Formula; System; Theory; Remark; Average a-axis dynamical effective charge of hydrogen [e]; Average Born effective charge of H along the b axis [e]; Mean Z*_cc(H) [e]
perovskite-type CaTiO3 incorporating 1 In on the Ti sublattice and 1 H in the interstices per 8 formula units; lowest-energy config. found, stress = 0, SG P1, pseudocubic a ≤ b ≤ c; PBEsol on r2SCAN+rVV10 geometries; not checked against measurements; 0.74; 0.90; 0.29